DFT results

PBEsol on HSE06 geometries gives Cr_B in zincblende BN (charge +1, spin 1, about Td symmetry, nucleus: N with 3 B at 1.56 Å and 1 Cr at 1.77 Å, 1.77 Å from the atom with the most spin, mean of 4 alike) an a_iso(¹⁴N) of -3.29 MHz, an axial part b of the ¹⁴N hyperfine interaction (A∥ = a_iso + 2b) of -0.79 MHz, an e²Qq/h (¹⁴N) of -0.55 MHz and an atomic spin population (Voronoi partitioning) of 0.005 electrons.
PBEsol on HSE06 geometries gives Ge on Al's site next to Ti on Al's site in wurtzite AlN in P63mc (charge +1, spin 1/2, about Cs symmetry, nucleus: N with 3 Al at 1.85 to 1.89 Å and 1 Ti at 2.03 Å, 2.03 Å from the atom with the most spin) an a_iso(¹⁴N) of -1.54 MHz, an axial part b of the ¹⁴N hyperfine interaction (A∥ = a_iso + 2b) of 1.56 MHz, an e²Qq/h (¹⁴N) of 0.40 MHz and an atomic spin population (Voronoi partitioning) of 0.035 electrons.